Computed values

## Ti6MnGe (space group P2_1/m, #11)
r²SCAN results
formation energy per atom: -0.23 eV per atom

## Mn2Sn2O5 (space group Cmcm, #63)
r²SCAN+U+rVV10 results
formation energy per atom: -1.82 eV per atom

## AgHg2FeTe4 (space group I-42m, #121)
r²SCAN+rVV10 results
formation energy per atom: -0.08 eV per atom

## SrSiO3 (space group P4/mnc, #128), non-spin-polarized
r²SCAN results
formation energy per atom: -3.16 eV per atom
experimental value: SrSiO3 (C2/c): formation enthalpy = -1633.9 kJ/mol (298 K)

## NbFeRh2 (space group I4/mmm)
r²SCAN results
formation energy per atom: -0.38 eV per atom

## La2O2Se (space group P-3m1, #164)
r²SCAN+rVV10 results
formation energy per atom: -3.43 eV per atom

## SrAg2SnO4 (space group Pbcm, #57)
r²SCAN results
formation energy per atom: -1.56 eV per atom

## Sc16RuGa6Al9 (space group I4/mmm, #139)
r²SCAN results
formation energy per atom: -0.55 eV per atom